{"formula": "wurtzite gallium(III) nitride", "sg": "P6_3mc", "case": "O in an interstitial position, orientation-averaged, 1E20 defects/cm3, defect charge +1 e, 1 unpaired e⁻, free-carrier scattering not included", "xc": "PBEsol (partly with r2SCAN force constants) + T-matrix and Boltzmann transport", "remark": "the same calculation in r2SCAN missed its lab check on dopants that give free carriers; the defect's scattering is probably a little low; leaves out scattering by the defect's spin or reorientation; from a small supercell, whose images affect the defect strongly", "lattice thermal conductivity at 300 K (with only the defect's force-constant change, as if it had no mass) [W/(m K)]": 129}